First-principles data

Compound; Symmetry; Case; Method; Remark; Result
cyclo[CH(SiCl)CHCHCHCH] adsorbed on Si/Ti-terminated Ti5Si3(0001); -; -; rev-vdW-DF2; "the program warned about an electronic state; some starts fell apart, so it may be short-lived"; "net charge of the adsorbed species by Bader analysis -1.81 e; work-function difference between the surface with and without the adsorbate, one adsorbate per 1.44 nm² -0.21 eV; largest harmonic frequency of the adsorbed species 3047 1/cm"
amorphous Al2O3 on amorphous InGaZnO4; -; "O vacancy with 2 N in place of 2 O beside it (charge +2; 0.6 Å into the amorphous Al2O3 from the interface; nearest its centre are N at 0.5 Å, N at 1.1 Å and Al at 1.8 Å) in a stack"; PBEsol on HSE06 geometries; "atoms' shifts narrowly missed their lab check; one small model of the interface; includes a wider rearrangement of the stack; an unsure alignment; atoms move off their sites"; "defect-induced initial-state O 1s binding-energy shift for one atom 3.5 Å from the defect center (3rd highest value among 3 site types at that distance) 0.01 eV; initial-state contribution to the defect-induced O 1s binding-energy shift ΔE_B of an individual atom 3.5 Å from the defect center (algebraically 2nd highest of 3 distinct shifts at that distance) 0.26 eV; initial-state contribution to the defect-induced O 1s binding-energy shift ΔE_B of an individual atom 3.5 Å from the defect center (algebraically largest of 3 distinct shifts at that distance) 0.36 eV; initial-state contribution to the defect-induced O 1s binding-energy shift of an atom 3.6 Å from the defect's center 0.59 eV; initial-state contribution to the defect-induced O 1s binding-energy shift of an atom 3.7 Å from the defect's center 0.49 eV; initial-state contribution to the defect-induced O 1s binding-energy shift of an atom 4.0 Å from the defect's center 0.40 eV"
orthorhombic Sb2Se3; Pnma, #62; chromium interstitial; DD-RSH-CAM; "a lower state may be missing; this method missed its lab check on levels"; spectral width of the emission at T = 300 K (e⁻ capture, initial q = +3) 0.35 eV
regular Si–Si bond with an extra H near the interface of SiO2 on Si0.75Ge0.25(001) strained to the silicon lattice; -; 1.6 Å from interface 1 on the Si0.75Ge0.25 side; HSE06; "one site in one model; its depth differs with its charge; this method missed its lab check"; isotropic 73Ge hyperfine splitting constant of the atom bearing the most spin density, in the 0 charge state -138.9 MHz